Computed values

| compound | symmetry | case | theory | remark | result |
|---|---|---|---|---|---|
| BaYMn₂O₅ | #123 | spins ferromagnetic | DFT-PBEsol | - | computed bandgap 0.00 eV |
| CaMgBiF | #129 | - | DFT-PBEsol | - | CBM effective mass 0.22 m_e |
| MgZnSc₄O₈ | #216 | - | SevenNet-0+D3(BJ) (machine-learned potential) | - | lowest q = 0 optical phonon frequency ν_opt (minus sign if imaginary) 116.0 cm^-1 |
| Ba2Hf2P3Cl3 | P-6m2 | - | DFT-PBEsol | - | density of states within about 0.2 eV of the Fermi energy 0.277 states/eV per atom |
| YbHfWO₆ | #99 | - | PET-OMat-S (machine-learned potential) | - | lowest q = 0 optical phonon frequency ν_opt (minus sign if imaginary) -95.06 cm^-1 |
| In2BP2As | Imm2 | - | DFT-PBE | - | formation energy from the elements -0.09 eV atom⁻¹ |
| WMoSe4 | P-6m2 | +3% biaxial strain in the (0001) plane | GFN1-xTB (tight binding) | without LO-TO splitting | maximum zone-center phonon frequency (no LO-TO splitting) 291 cm^-1 |
| In₂AsSb | #21 | -0.5% uniaxial strain along [100] | PET-OMat-S (machine-learned potential) | - | strain energy per atom 0.300 meV/atom; uniaxial stress σ (positive in tension) -0.746 GPa |